DFT results

Compound  Space group  Case  Functional  Remark  Result
Zn$_3$MoO$_6$  R3  -  r2SCAN meta-GGA  -  calculated minimum direct band gap 2.28 eV
InI  Cmcm  -  derived from ABINIT (r2SCAN) and from the RPA on formation and cohesion (on r2SCAN's orbitals)  -  RPA correction to the DFT formation energy -0.01 eV per atom
As$_2$TeS$_2$  Cm  (041) surface  r2SCAN+rVV10  -  surface energy per unit area 0.31 J/m²
Lu$_2$MgTaO$_5$N  P2$_1$  -  r2SCANh  -  atomic volume 11.5 Å³/atom
Mn$_4$Al$_2$B$_4$O$_{12}$Te  I-42m  (001) surface  r2SCAN+U  may be polar  surface energy per unit area 1.08 J/m²
Nb$_3$V$_3$S$_8$  Pmm2  -  r2SCAN+rVV10  -  calculated bandgap 0.25 eV
Hf$_2$Mn$_4$InGa$_2$C$_3$  Cmcm  -  r2SCAN meta-GGA  -  net spin moment 0.00 μ_B/atom
Hf3P4  P63mc  -  r2SCAN+rVV10  -  E$_{form}$ -1.15 eV per atom
Cu$_4$HfO$_4$  Pcca  -  r2SCAN+rVV10  -  calculated bandgap 1.65 eV
CaZn$_2$O$_3$  Cc  -  r2SCAN meta-GGA  -  E$_{form}$ -2.11 eV per atom
Ni$_4$Al$_2$O$_7$  P-3m1  -  r2SCAN+U+rVV10  -  calculated minimum direct band gap 1.93 eV
Zr$_5$GaBi  C2/m  -  r2SCAN meta-GGA  -  atomic volume 22.4 Å³/atom
ScTi2C2N  I4/mmm  (110) surface  r2SCAN meta-GGA  -  work function φ 4.08 eV
TbH$_3$  Pmma  -  r2SCAN meta-GGA  4f moments left out  net spin moment 0.00 μ_B/atom
LiCa$_6$Ni$_3$O$_{12}$  C2  -  r2SCAN meta-GGA  -  mass density 4.18 g/cm3; formation energy with respect to competing phases 5 meV per atom; cohesive energy 5.16 eV per atom
Zr3Nb4N8  P2/m  -  r2SCAN meta-GGA  -  mass density 7.13 g/cm3; formation energy with respect to competing phases 54 meV per atom; cohesive energy 6.91 eV per atom; density of states at the Fermi level 0.07 per eV per atom
ZrCo$_3$Ge$_3$  Fmmm  -  r2SCAN meta-GGA  -  mass density 8.48 g/cm3; formation energy with respect to competing phases 81 meV per atom; cohesive energy 4.78 eV per atom; density of states at the Fermi level 0.45 per eV per atom
CdSn2As  P-3m1  -  r2SCAN+rVV10  -  net spin moment 0.00 μ_B/atom
LuAl$_3$O$_6$  P2$_1$/c  spin-unpolarized  r2SCAN meta-GGA  -  mass density 6.16 g/cm3; cohesive energy 6.65 eV per atom
HfRu5Cu2  P3  -  r2SCAN meta-GGA  -  net spin moment 0.00 μ_B/atom
chalcopyrite LiAlTe$_2$  -  -  AFQMC on cohesion (with the RPA's size correction)  -  AFQMC cohesive energy 3.38 eV per atom; proportion of the cohesion energy arising from correlation effects 37 %
Sc$_2$TiSi  P4/nmm  -  r2SCAN meta-GGA  -  E$_{form}$ -0.50 eV per atom
BaTa$_3$Zn$_5$  P2/c  -  r2SCAN meta-GGA  -  atomic volume 19.5 Å³/atom
Sr3MnAsF5  P63mc  -  LDA+U  -  spin-spiral rotation angle per unit length (generalized Bloch theorem) 572 ° per nm
SrZn2MoN4  Pnma  -  r2SCAN meta-GGA  -  E$_{form}$ -0.60 eV per atom
Zr$_2$Nb$_5$WFe$_{11}$  P-6m2  (10-10) surface  r2SCAN meta-GGA  -  surface energy per unit area 2.56 J/m²
Ba$_2$MnAlN$_3$  P-1  -  r2SCAN meta-GGA  -  atomic volume 16.8 Å³/atom
Zr$_2$Be$_2$Te  P-6m2  -  r2SCAN meta-GGA  -  shear modulus μ 70.2 GPa; E-modulus 173 GPa
La$_2$Th$_3$  Immm  (017) surface  r2SCAN+rVV10  -  surface energy per unit area 1.10 J/m²
ScS2  P42/nmc  -  r2SCAN+rVV10  -  E$_{form}$ -1.56 eV per atom
SrAlSi$_5$O$_2$N$_7$  P1  -  r2SCAN+rVV10  -  mass density 3.30 g/cm3; formation energy with respect to competing phases 30 meV per atom; cohesive energy 6.11 eV per atom
GeTaN$_3$  R-3m  -  r2SCAN meta-GGA  -  atomic volume 12.5 Å³/atom